{"compound": "β-Si3N4(0001) with 6.0 NH2 and 6.0 NH per nm²", "system": "band of the Si-N stretch of NH2 bonded to Si (mixed with the motion of the slab's own bonds; 3 modes per cell) at the reacting site before the step N-H* + Hf(NMe2)4 → N-Hf(NMe2)3* + HNMe2, 1.5 nm² cell", "method": "PBEsol", "remark": "not checked against measurements; rough, from few k-points", "IR intensity per cell summed over both in-plane directions [km/mol]": 160}
{"compound": "CaZn5", "space_group": "P6/mmm", "method": "PBEsol", "a-axis lattice constant [Å]": 5.2796, "lattice constant c [Å]": 4.1569, "expt.": "a = 5.4, c = 4.22 Å (Zn5Ca type)"}
{"compound": "Si(OH)F2–CH3 + HF2⁻(aq) (Si–C cleavage, low-k SiCOH cluster model)", "system": "3 extra explicit H2O, [etchant] = 1 M, associative pathway", "method": "PBE0-D3(BJ)/SMD//B3LYP-D4", "remark": "this method missed its lab check; the change with temperature is unreliable; B3LYP-D4 and ωB97M-V disagree, so the saddle may be misplaced", "log10 k (Eyring, per bond, k in s⁻¹, 80 °C, 1 M etchant)": -7.7}
{"compound": "amorphous Ga2O3", "system": "O atom (bonded to 4 Ga; 3.42 Å from the defect) at interstitial H (charge -1; as a hydroxyl; nearest metals Ga at 2.4 Å, Ga at 2.7 Å, Ga at 2.8 Å, Ga at 2.9 Å and Ga at 3.1 Å)", "method": "HSE06 on r2SCAN geometries", "remark": "such values missed their lab check; a learned potential made the glass; metals trap two of the electrons, and in HSE06 such forms are almost never as stable as charge +1", "C_Q(¹⁷O) [MHz]": -4.47}
{"compound": "H abstraction from adsorbed SiH2OC(CH3)(CHC(CH3)(O)), giving SiHOC(CH3)(CHC(CH3)(O))* + H*, on Co(0001)", "method": "rev-vdW-DF2", "remark": "not checked against measurements", "energy change of the surface reaction, each species adsorbed on its own [eV]": -0.16}
{"compound": "substrate-free Hf0.5Zr0.5O2 film 12 cation layers thick, cut parallel to the (110) plane of the monoclinic P21/c crystal", "system": "alternating Hf/Zr atomic layers, clean surfaces", "method": "r2SCAN+rVV10", "remark": "not checked against measurements", "average bond length in cation layer 1 from the surface with the higher vacuum level [Å]": 2.070, "average bond length in cation layer 2 from the surface with the higher vacuum level [Å]": 2.129, "average bond length in cation layer 3 from the surface with the higher vacuum level [Å]": 2.126, "average bond length in cation layer 4 from the surface with the higher vacuum level [Å]": 2.132, "average bond length in cation layer 5 from the surface with the higher vacuum level [Å]": 2.133, "average bond length in cation layer 6 from the surface with the higher vacuum level [Å]": 2.133}
{"compound": "an isolated pair of neutral Rb and Au atoms", "system": "lowest electronic state found, relative to the separate atoms", "method": "scalar-relativistic ωB97M-V", "remark": "not checked against measurements", "interatomic potential at 2.4 Å [eV]": -1.406}
{"compound": "amorphous multicomponent oxide with In, Ga and Zn cations in a mole ratio of 2:3:1", "system": "In atom (neighbours O at 2.17, 2.18, 2.19, 2.21 and 2.36 Å; H at 1.98 Å; nearest metal In at 2.98 Å; 1.98 Å from the defect) at an O vacancy holding one H (charge 0; as H on metal; the missing O was bonded to 1 In and 2 Ga; nearest metals Ga at 1.8 Å, Ga at 1.9 Å, In at 2.2 Å, Ga at 3.5 Å and Ga at 3.8 Å)", "method": "r²SCAN", "remark": "not checked against measurements; a learned potential made the glass; this method's Ga and In couplings were 30 to 70% too small in two measured radicals; the isotropic part lacks core polarization; this form is never the stable one in HSE06", "A_iso(¹¹⁵In) [MHz]": 209, "principal value of A(¹¹⁵In) with the smallest magnitude [MHz]": 198, "principal value of A(¹¹⁵In) with the second-largest magnitude [MHz]": 199, "¹¹⁵In HFCC (largest-magnitude principal component) [MHz]": 230}
{"compound": "free pair of neutral boron and neon atoms", "system": "lowest electronic state identified", "method": "scalar-relativistic r2SCAN", "HOMO level at 0.05 Å separation [eV]": -6.80, "HOMO level at 0.07 Å separation [eV]": -6.08, "HOMO level at 0.1 Å separation [eV]": -5.67, "HOMO level at 0.125 Å separation [eV]": -5.49, "HOMO level at 0.15 Å separation [eV]": -5.55, "HOMO level at 0.2 Å separation [eV]": -5.34}
{"compound": "amorphous InGaZnO4", "system": "H atom (neighbours Ga at 1.58 Å (which has 3 O), In at 2.43 Å (4 O); nearest O at 2.61 and 2.83 Å) at an O vacancy holding one H (charge +1; as H on metal; the missing O was bonded to 1 In, 1 Ga and 1 Zn; nearest metals Ga at 1.8 Å, Zn at 2.1 Å, In at 2.4 Å, Zn at 3.0 Å and Ga at 3.5 Å)", "method": "LAK on r2SCAN geometries", "remark": "such values missed their lab check, which had only other elements; a learned potential made the glass; includes a lasting rearrangement of the glass", "²H quadrupole coupling constant C_Q [MHz]": 0.072, "asymmetry parameter of the nuclear quadrupole interaction": 0.10}
{"compound": "the reaction H2O2* → 2 OH* on W(110)", "method": "r2SCAN+rVV10//rev-vdW-DF2", "remark": "the same calculation in rev-vdW-DF2 missed its lab check; no saddle, as the path falls straight to the products; a reactant or product has no intact minimum", "energy of the highest point on the proposed path relative to the gas-phase reactant [eV]": -2.69}
{"compound": "tungstia", "space_group": "#14", "system": "P_i center", "method": "r²SCAN", "net atomic charge of P from Bader analysis, defect charge state +5 [e]": 3.90, "net atomic charge of P from Bader analysis, defect charge state +3 [e]": 2.36}